| Formula | Symmetry | Functional | Remark | net magnetization [μB per atom] |
|---|---|---|---|---|
| RbMgHF2 | Pmma | r2SCAN+rVV10 | - | 0.0 |
| GaLa3N | Pm-3m | GGA-PBEsol | - | 0.0 |
| RbBaOF | P4/mmm | r2SCAN+rVV10 | - | 0.0 |
| Zr2AgN2I2 | R-3m | r2SCAN+rVV10 | - | 0.0 |
| SrLi6Si4 | R-3c | r²SCAN | - | 0.0 |
| Be2B3P7O24 | P-4 | r2SCAN+rVV10 | - | 0.0 |
| lithium metaarsenite (LiAsO2) | Iba2 | r²SCAN | - | 0.0 |
| Li2MgPb3 | P4/mmm | GGA-PBEsol | - | 0.0 |
| Tc3Ti | I4/mmm | r²SCAN | - | 0.0 |
| clinopyroxene magnesium metagermanate | C2/c | r²SCAN | - | 0.0 |
| Sb7As5O18 | Pc | HSE06+D3 | - | 0.0 |
| Ni3LiO4 | I4/mmm | r2SCAN+U | the magnetic order is undecided | 0.0 |
| Cs2TeSe4 | C2/m | r2SCAN+rVV10 | - | 0.0 |
| MoTi4Sb | P4/mmm | r²SCAN | - | 0.0 |
| Rb2IO6N | Cm | r2SCAN+rVV10 | - | 0.0 |
| B2As4O9 | P6_3 | r2SCAN+rVV10 | - | 0.0 |
| CaCu5-type YCu5 | P6/mmm | r²SCAN | - | 0.0 |
| AlMoTi2 | Fm-3m | GGA-PBEsol | - | 0.0 |
| Li2PoF6 | P-31m | r²SCAN | - | 0.0 |
| Pd2RbSe3 | P-3m1 | r2SCAN+rVV10 | - | 0.0 |
| RhSr2LiH6 | Fm-3m | GGA-PBEsol | - | 0.0 |
| ordered Na2.5Li2.5Sb | P-3m1 | r²SCAN | - | 0.0 |
| cadmium hydroxychloride (Cd(OH)Cl) | P6_3mc | r2SCAN+D4 | - | 0.0 |
| Pt3Sb | I4/mmm | r²SCAN | - | 0.0 |